We ran HSE06 on TlAgHg2S4 [Pmn21] and found that its computed band gap is 0.5 eV. When ThTe4 [P4/mcc, tetragonal] is calculated with HSE06, the computed band gap is 0.2 eV. We ran r2SCAN+U on Li3Co2Fe3O8 [Im-3m] and found that its computed band gap is 2.1 eV. We ran HSE06 on GeSb4Te4 [P-3m1, trigonal] and found that its computed band gap is 0.0 eV. When Tl5GeS4 [C2/m, monoclinic] is calculated with HSE06, the computed band gap is 0.2 eV. We ran HSE06 on GaBeAgTe3 [Cc, monoclinic] and found that its computed band gap is 1.4 eV. When Mg5GdSr5NaO12 [P21/m, monoclinic] is calculated with r2SCAN, the computed band gap is 3.3 eV. We ran HSE06 on MoMn3N4 [Pmn21, orthorhombic] and found that its computed band gap is 2.6 eV.